formula & case & theory & remark & isotropic hyperfine parameter a(⁶⁹Ga) [MHz] & Ga-69 dipolar hyperfine constant A_dip (A∥ = A_iso + 2A_dip) [MHz] \\
\hline
GaN & Be_{i}–Li_{Ga} complex, charge +1, spin 1/2, about Cs symmetry, nucleus: Ga with 4 N at 1.94 to 1.95 Å, 4.73 Å from the atom with the most spin, mean of 2 alike & r2SCAN on HSE06 geometries & the isotropic part lacks core polarization; in a test radical the isotropic part was over 25% off the all-electron value & -12.2 & 2.23 \\